GdCuO2, (11-20) film, about 7 Å thick (on the ordered crystal's own axes), with Co for the outermost Gd
functional: r²SCAN
electron affinity χ: 4.56 eV